a-InGaZnO4 (cooling rate 3 K/ps), H atom (neighbours Zn at 1.64 Å (which has 3 O), In at 2.17 Å (5 O); nearest O at 2.58 and 2.75 Å) at an O vacancy holding one H (charge 0; as H on metal; the missing O was bonded to 2 In, 1 Ga and 1 Zn; nearest metals Zn at 1.9 Å, Ga at 1.9 Å, In at 2.0 Å, In at 2.4 Å and Zn at 3.2 Å) / DFT-r2SCAN (remark: not checked against measurements; a learned potential made the glass; it may ionize in a larger cell; this form is never the stable one in HSE06) / isotropic ¹H hyperfine coupling: 195 MHz / principal ¹H hyperfine value (smallest in size): 192 MHz / principal ¹H hyperfine value (middle in size): 195 MHz / principal ¹H hyperfine value (largest in size): 200 MHz